- Sn3Si7 in Imm2, orthorhombic: PBEsol D(E) averaged from about 0.4 eV below to about 0.4 eV above EF 0.133 states/eV per atom
- Al4NiRh3 in P4/mmm, tetragonal, neutral Rh antisite on the Al site (8-fold site), 32 atoms/cell: BEEF-vdW D(E) averaged from about 0.4 eV below to about 0.4 eV above EF 0.488 states/eV per atom
- In2Ba3O4S2 in I4/mmm, tetragonal: r2SCAN hole conductivity effective mass (directional harmonic mean) 0.615 m_e
- velikite (SnHgCu2S4), Cu-site As, substituted fraction x = 1/8: r2SCAN a 5.575 Å, lattice constant c 11.31 Å, mean distance between the dopant and its 4 nearest neighbours 2.545 Å, ΔV/V (per-atom volumes) 2.850 %
- CoFeSrSi2, (100) surface slab, ~12 Å thick: PBEsol D(E) averaged from about 0.2 eV below to about 0.2 eV above EF 0.652 states/eV per atom, spin polarisation near the Fermi level -9.27 %, maximum local spin moment 1.782 μ_B
- ZnCo2Ge (110) in P4/mmm, tetragonal, film 4.0 angstroms in thickness: r²SCAN+rVV10 surface energy σ 1.5 J m⁻²
- TiMo2NbTe8 in Pmm2: optB88-vdW D(E) averaged from about 0.4 eV below to about 0.4 eV above EF 0.656 states/eV per atom
- NiCuAl3 in R3m, neutral Al vacancy (next to 6 Al, 3 Cu and 3 Ni), 35-atom cell: r2SCAN average outward displacement of the defect's nearest neighbors -0.007 Å, greatest distance moved by any host atom 0.058 Å
- Zr6HfC2N5 in Imm2, orthorhombic, N-site B (site 4 of 5), substituted fraction x = 1/10: r2SCAN (remark: doubtful: two programs disagree under PBEsol) ΔE_sub 2.6 eV
- CuHg2GaTe3S in Cm: r2SCAN mass density 6.849 g/cc, ⟨dNN⟩ 2.504 Å, a 8.575 Å, lattice constant b 8.641 Å, lattice constant c 7.521 Å, lattice angle β of the conventional cell 124.3 °
- CdCN2 (110) in I-42d, tetragonal, film 10.3 angstroms in thickness: HSE06 calculated lowest direct band-gap energy E_dir 4.001 eV
- Ga2InTe3 in Cm, monoclinic: PET-OMat-S+D3(BJ) (machine-learned potential) minimum optical phonon frequency ω_min at the Γ point (imaginary modes negative) 31.04 cm⁻¹